First-principles data

formula & system & functional & remark & result \\
\hline
bare RuO$_{2}$(110) surface & ordered monolayer of C6H6O (R-OH → RO* + H*, R = phenyl, H* on a surface anion), molecules packed at 2.55 per nm², 1 to a cell & rev-vdW-DF2 & r2SCAN+rVV10's magnetism here may be an artefact; without spin, though the layer may be magnetic & average number of bonds anchoring the adsorbate to the surface 2 per molecule; length of the bond between the molecule's oxygen atom and the surface ruthenium atom 2.05 Å; length of the bond between the molecule's carbon atom and the surface ruthenium atom 2.49 Å \\
bare AlN(10$\bar{1}$0) surface & ordered monolayer of the sulfonic acid C6H6O3S (R-SO3H → RSO3* + H*, R = phenyl, H* on a surface anion), molecules packed at 3.24 per nm², 1 to a cell & rev-vdW-DF2 & - & average number of bonds anchoring the adsorbate to the surface 2 per molecule; mean bonding distance between oxygen in the molecule and aluminum in the surface 1.88 Å \\
pristine Al(111) & ordered monolayer of the carboxylic acid C8H8O2 (R-COOH → RCOO* + ½ H2, R = benzyl), molecules packed at 3.63 per nm², 1 to a cell & rev-vdW-DF2 & - & average number of bonds anchoring the adsorbate to the surface 2 per molecule; mean bonding distance between oxygen in the molecule and aluminum in the surface 1.92 Å \\
pristine W(110) & ordered monolayer of the phosphonic acid C7H9O3P (R-PO(OH)2 → RPO3H* + ½ H2, R = benzyl), molecules packed at 4.72 per nm², 2 to a cell & rev-vdW-DF2 & - & average number of bonds anchoring the adsorbate to the surface 2.5 per molecule; mean bonding distance between oxygen in the molecule and tungsten in the surface 2.22 Å \\